## Rh(111) (clean surface), Cr atom (in C4CrO4; bonded to 4 C, and to 3 Rh of the surface) of reacted Cr(CO)6 (split into C4CrO4 (on Rh) and 2 × CO (on Rh)), adsorbed at a surface density of 1.01 × 10¹⁴ per cm²
r2SCAN ΔSCF on r2SCAN+rVV10 geometries results
remark: not checked against measurements; other products may be lower; less sure for a transition metal in a compound
XPS chemical shift of Cr 2p3/2 vs. Cr bonded to 6 C in Cr(CO)6(g) (adsorbate-free surface work function added): -2.65 eV
initial-state Cr 2p3/2 binding energy shift (vs. Cr bound to 6 C in gaseous Cr(CO)6, work function of the adsorbate-free surface added): 0.42 eV
final-state (FS) term of the Cr 2p3/2 CLS (ref. Cr bound to 6 C in Cr(CO)6 gas, adsorbate-free surface WF added): -3.07 eV